First-principles data

ThSi2 [I41/amd], (103) surface | DFT (PBE) | work function: 3.96 eV
tetragonal SrPd2Si2 (105) [I4/mmm] | r²SCAN+rVV10 | surface energy: 1.28 J/m²
orthorhombic BaCS3 [Pna2_1] | r²SCAN+rVV10 | theoretical least direct gap: 1.68 eV
tetragonal Ta5WPb [P4/nmm] | r²SCAN+rVV10 | net magnetic moment: 0.00 μB per atom
monoclinic LiBaPtGe (100) [P2_1/m] | DFT (PBE) | work function: 2.51 eV
SnSe, doped with 10^18.52 cm⁻³ Na and 10^18.4 cm⁻³ Pb, grown at 300 °C with anion share 1 | r²SCAN (remark: an upper limit) | log10 of the compensating charge per cm³: 12
hexagonal Pt2PbSn2 (10-10) [P6_3/mmc] | RPBE (remark: relaxed again to a volume 11% larger than its try's) | adsorption energy of C by RPBE: 3.80 eV | adsorption energy of CH3 by RPBE: 0.89 eV | adsorption energy of C less that of CH3 by RPBE: 2.91 eV
monoclinic La2GdAcO6 [Pm], O(i) | r2SCAN meta-GGA | binding energy of one added O atom: 0.18 eV | volume that one added O atom takes up: 12.0 Å³ | change of the cell's net moment with one O atom added: 0.00 μB